{"compound": "SrCaAuSb", "space_group": "F-43m, cubic", "method": "r²SCAN+rVV10", "rms displacement along one axis at 298 K (Sr) [Å]": 0.113, "rms displacement along one axis at 298 K (Ca) [Å]": 0.119, "rms displacement along one axis at 298 K (Au) [Å]": 0.183, "rms displacement along one axis at 298 K (Sb) [Å]": 0.108}
{"compound": "Ca3Ga2P4", "space_group": "C2/c, monoclinic", "system": "free carriers (electrons)", "method": "r²SCAN+SOC", "highest power factor over relaxation time (300 K) [×10¹⁰ W/(m K² s)]": 24, "highest power factor over relaxation time (600 K) [×10¹⁰ W/(m K² s)]": 42, "highest power factor over relaxation time (900 K) [×10¹⁰ W/(m K² s)]": 54}
{"compound": "Cs2AgNbS4", "space_group": "Fddd", "system": "at 300 K", "method": "r²SCAN+rVV10", "median free path (heat carriers) [nm]": 7.3, "median speed (heat carriers) [km/s]": 1.4, "median lifetime (heat carriers) [ps]": 5.2}
{"compound": "AgMg2InSe4", "space_group": "I-42m", "method": "r²SCAN+rVV10", "rms displacement at 298 K (Ag, c) [Å]": 0.187, "rms displacement at 298 K (Ag, perpendicular to c) [Å]": 0.176, "rms displacement at 298 K (Mg, c) [Å]": 0.136, "rms displacement at 298 K (Mg, perpendicular to c) [Å]": 0.132, "rms displacement at 298 K (In, c) [Å]": 0.122, "rms displacement at 298 K (In, perpendicular to c) [Å]": 0.127}
{"compound": "KCd4As3", "space_group": "R-3m", "system": "electrons", "method": "r²SCAN+SOC", "remark": "The undoped crystal's own electrons and holes change the coefficient by 10 μV/K or more up to 10¹⁹ per cm³ at 300 K, up to 10¹⁹ at 600 K and up to 10¹⁹ at 900 K, and the second set's often at heavier doping and lower temperature too. Those values hang on the gap, and on giving electrons and holes the same relaxation time. r2SCAN usually makes a gap too narrow", "Seebeck coefficient at 900 K (doping 1e+18 per cm³) [μV/K]": -74, "Seebeck coefficient at 900 K (doping 1e+19 per cm³) [μV/K]": -83, "Seebeck coefficient at 900 K (doping 1e+20 per cm³) [μV/K]": -85}
{"compound": "ordered Ba0.5Ca0.5Ga2O4", "space_group": "Imm2, orthorhombic", "method": "r²SCAN", "elastic constant (C44) [GPa]": 43.3, "elastic constant (C55) [GPa]": 41.3, "elastic constant (C66) [GPa]": 37.3}
{"compound": "CdSnSb2", "space_group": "I-42d", "system": "holes", "method": "r²SCAN+SOC", "remark": "The undoped crystal's own electrons and holes change the coefficient by 10 μV/K or more up to 10¹⁹ per cm³ at 300 K, up to 10¹⁹ at 600 K and up to 10²⁰ at 900 K, and the second set's often at heavier doping and lower temperature too. Those values, of which some even have their sign reversed, hang on the gap, and on giving electrons and holes the same relaxation time. r2SCAN usually makes a gap too narrow", "Seebeck coefficient at 900 K (doping 1e+18 per cm³) [μV/K]": -104, "Seebeck coefficient at 900 K (doping 1e+19 per cm³) [μV/K]": -14, "Seebeck coefficient at 900 K (doping 1e+20 per cm³) [μV/K]": 166, "Seebeck coefficient at 900 K (doping 1e+21 per cm³) [μV/K]": 77}
{"compound": "alpha-SrAl2O4", "method": "r²SCAN", "vibrational free energy (50 K) [meV/atom]": 79, "vibrational free energy (100 K) [meV/atom]": 78, "vibrational free energy (200 K) [meV/atom]": 69, "vibrational free energy (298 K) [meV/atom]": 54, "vibrational free energy (600 K) [meV/atom]": -26, "vibrational free energy (1000 K) [meV/atom]": -184}